Simulation summary

* hydroxylated α-cristobalite SiO2(101) with 4.9 single silanols per nm², reaction O-SbCl2* + Sb(SiMe3)3 → O-SbCl(Sb(SiMe3)2)* + SiMe3Cl (ligand swap with a co-reactant; following O-H* + SbCl3 → O-SbCl2* + HCl; the grafted Sb is bonded to one O of the surface), slab model with a 1.63 nm² lateral cell: transition-state theory on HSE06-D3(BJ)//r²SCAN+rVV10 (remark: not checked against measurements) log10(k/s⁻¹) from the adsorbed state at 100 °C 0.1, log10(k/s⁻¹) from the adsorbed state at 200 °C 2.7, log10(k/s⁻¹) from the adsorbed state at 300 °C 4.5, log10(k/s⁻¹) from the adsorbed state at 400 °C 5.7
* β-Si3N4(0001) with NH2 at 6.0 × 10¹⁴ cm⁻² and NH at 6.0 × 10¹⁴ cm⁻², reaction N-H* + N-AlMe(OiPr)* → (N)2Al(OiPr)* + CH4 (later ligand exchange; following N-H* + AlMe2(OiPr) → N-AlMe(OiPr)* + CH4; the grafted Al is bonded to one N and two NH2 of the surface), simulation box cross-sectional area: 1.50 nm2: transition-state theory on RPBE//r²SCAN+rVV10 (remark: r2SCAN+rVV10 missed its lab check on barriers; a higher saddle may lie on the way; other bonds change too) log_10 of the elementary rate constant k in s⁻¹ for passage over the barrier at T = 100 °C 3.8, log_10 of the elementary rate constant k in s⁻¹ for passage over the barrier at T = 200 °C 5.8, log_10 of the elementary rate constant k in s⁻¹ for passage over the barrier at T = 300 °C 7.1, log_10 of the elementary rate constant k in s⁻¹ for passage over the barrier at T = 400 °C 8.0